Simulation summary

Y₃NbO₇ in C222₁, orthorhombic, electron transport; HSE06+SOC; Seebeck coefficient at 600 K (doping 1e+18 per cm³): -685 μV/K; Seebeck coefficient at 600 K (doping 1e+19 per cm³): -487 μV/K; Seebeck coefficient at 600 K (doping 1e+20 per cm³): -294 μV/K; Seebeck coefficient at 600 K (doping 1e+21 per cm³): -125 μV/K
Hf2ON2 in I4/mmm, holes; r2SCAN+SOC; Seebeck coefficient at 600 K (doping 1e+18 per cm³): 742 μV/K; Seebeck coefficient at 600 K (doping 1e+19 per cm³): 543 μV/K; Seebeck coefficient at 600 K (doping 1e+20 per cm³): 345 μV/K; Seebeck coefficient at 600 K (doping 1e+21 per cm³): 150 μV/K